{"compound": "CaAu8In2", "space_group": "C2/m", "method": "r²SCAN", "ΔH_f [eV per atom]": -0.28}
{"compound": "CH6ClNO", "space_group": "Pbcm, no. 57", "method": "r2SCAN+rVV10", "electric field gradient V_zz at C [×10²¹ V/m²]": 4.04, "η_Q(C)": 0.03, "electric field gradient V_zz at O [×10²¹ V/m²]": 25.1, "η_Q(O)": 0.80, "absolute value of eQV_zz/h at the oxygen nucleus [MHz]": 15.5, "frequency of the uppermost O NQR line [MHz]": 4.24}
{"compound": "Hg(AsF6)Br", "space_group": "P1, no. 1", "method": "r2SCAN+rVV10", "absolute value of eQV_zz/h at the bromine nucleus [MHz]": 376, "frequency of the uppermost Br NQR line [MHz]": 209}
{"compound": "RaYCuFeO5", "space_group": "P4mm", "method": "r2SCAN+U shifted to the HSE06 gap", "long-wavelength limit of the optical refractive index n_∞": 2.20, "ε_inf": 4.82, "refractive index at 589 nm": 2.34, "optical birefringence (λ → ∞)": 0.271, "Δn(589 nm)": 0.407, "Abbe's number": 8.5}